Calculations on Ta(NtBu)(NEt2)3 adsorbed on bare TiN(111), ending in Ti (coverage 0.68 per nm², intact) with rev-vdW-DF2 (remark: may include a change of the slab's magnetic state; at best metastable, as a reacted form is lower in r2SCAN+rVV10) yield a shortest bond from adsorbate Ta to surface Ti of 2.88 angstrom.